Simulation summary

Compound  Theory  Remark  S_Ag–V_Ag pair migration barrier [eV]  Migration barrier of the S interstitial or interstitialcy [eV]
sulfur diffusion in bulk face-centered cubic silver  r2SCAN meta-GGA  this method missed its lab check  0.53  0.47